Crystal  Symmetry  System  Functional  Remark  Result
Rh3PtGa2  P2/m  +3% biaxial strain in the (001) plane  HSE  -  DOS within ~0.2 eV of E_F 0.502 states/eV per atom; E(ε) − E(0) 26.16 meV/atom; average in-plane stress (σ_xx + σ_yy)/2 (tensile > 0) 9.067 GPa
AgAuSn  R-3m, no. 166  -  AM05  -  DOS within ~0.2 eV of E_F 0.310 states/eV per atom
TiVSeTe₃  P3m1, no. 156  -  rVV10  -  DOS within ~0.2 eV of E_F 0.488 states/eV per atom; spin polarization ratio near the Fermi energy 4.25 %; highest spin moment of any atom 1.046 Bohr magnetons
VPd  Pmma, no. 51  +0.75% strain applied along the [100] axis  GGA-PBEsol  -  DOS within ~0.2 eV of E_F 1.234 states/eV per atom; Fermi-surface average of v_F 2.736 10⁵ m/s; E(ε) − E(0) 0.731 meV/atom; σ_uniaxial (tensile > 0) 2.106 GPa
AuAg₂In  P4/mmm, no. 123  -  HSE  -  DOS within ~0.2 eV of E_F 0.235 states/eV per atom; Fermi-surface average of v_F 14.48 10⁵ m/s
Au2AgInSb  P3m1  -  HSE  doubtful: it relaxed to a cell whose proportions differ from the given one's by over 8%  DOS within ~0.2 eV of E_F 0.304 states/eV per atom
V₂Ru  P-3m1, no. 164  -  SCAN  -  DOS within ~0.2 eV of E_F 0.495 states/eV per atom
W₄Ru  I4/mmm, no. 139  -  HSE  -  DOS within ~0.2 eV of E_F 0.919 states/eV per atom
Zr₂SSeTe₂  P3m1, no. 156  uniaxial strain ∥ [11-20]: +1%, transverse dimensions constant  rVV10  -  DOS within ~0.2 eV of E_F 0.223 states/eV per atom; E(ε) − E(0) 0.704 meV/atom; σ_uniaxial (tensile > 0) 0.839 GPa
LuCo2BGe  I4mm  -  r2SCAN-L  -  DOS within ~0.2 eV of E_F 0.419 states/eV per atom
LaIr  P63/mmc  -  optB88-vdW  -  DOS within ~0.2 eV of E_F 0.462 states/eV per atom; Fermi-surface average of v_F 4.435 10⁵ m/s
Cu₃AgIn  Cm, no. 8  under an applied pressure of 5 GPa  GGA-PBEsol  -  DOS within ~0.2 eV of E_F 0.274 states/eV per atom